DFT results

| Formula | Case | Method | Minimum platinum–nitrogen separation r_min [Å] | Pt–N stretching force constant for the nearest N atom [eV/Å²] | Separation of platinum from its 2nd nearest neighbouring nitrogen atom [Å] | Pt–N stretching force constant for the 2nd nearest N atom [eV/Å²] | Minimum platinum–aluminum separation r_min [Å] | Pt–Al stretching force constant for the nearest Al atom [eV/Å²] |
|---|---|---|---|---|---|---|---|---|
| 2H-aluminium nitride | Pt_i, neutral | HSE | 1.97 | 19.7 | 2.08 | 12.8 | 2.19 | 16.3 |